Computed values

zinc-blende GaAs, Ti interstitial, charge +2, spin 1, about C3v symmetry, nucleus: As with 4 Ga at 2.49 to 2.56 Å and 1 Ti at 2.80 Å, 2.8 Å from the atom with the most spin, mean of 3 alike; PBEsol on HSE06 geometries (remark: the isotropic part lacks core polarization; in a test radical the isotropic part was over 25% off the all-electron value); isotropic part of the ⁷⁵As hyperfine interaction -6.86 MHz; ⁷⁵As anisotropic hyperfine constant b (A∥ = a + 2b) 3.78 MHz